DFT results

Task: estimate the DFT (PBEsol) result for FeNiGa6 in Pmn21.
Answer: theoretical band gap 0.0 eV

Task: estimate the HSE06 hybrid DFT result for C1 Sb1 Ti2(11-20) in R-3m (8.0 Å thick).
Answer: theoretical band gap 0.0 eV